Compound; Symmetry; System; Method; Mean width of the phonons, as a share of their frequency, at 600 K by the Boltzmann equation in r2SCAN+U, with one element's mass changed [%]; Share of the lattice thermal conductivity that is tunnelling between modes at 600 K by the Boltzmann equation in r2SCAN+U, with one element's mass changed [%]; Share of the heat-carrying phonons' scattering that is by four-phonon collisions at 600 K by the Boltzmann equation in r2SCAN+U, with one element's mass changed [%]; Free path beyond which half of the heat is carried at 600 K by the Boltzmann equation in r2SCAN+U, with one element's mass changed [nm]
ZrVO4; P2/c; temperature: 600, mass of: Zr, mass: 31.0; Boltzmann equation in r²SCAN+U, with Zr's mass set to 31; 3.63; 19.42; 8.0; 6.9